Ag2InGaSe4 (I-42m)
functional: PET-OMat-S (machine-learned potential)
mean atomic volume: 27.3 Å³ per atom